Calculated properties

compound  space group  case  functional  highest spin magnetic moment among all atomic sites [Bohr magnetons]
YFeF6  Fm-3m  -  HISS  4.351
ordered GeS0.25Se0.75  -  B substitutional on Ge (site 3 of 4) in a sheet, 1-in-16 replacement  HISS  0.178